crystal  symmetry  system  method  result
YbNi2As2 (ytterbium nickel arsenide)  I4/mmm  +2% equibiaxial strain in (100)  PBEsol  volume 16 Å³ per atom
GaSb2Se  R3m  -  r²SCAN+D3(BJ)  density of states within about 0.2 eV of the Fermi level 0.377 states/eV per atom; mean Fermi velocity 5.708 10⁵ m/s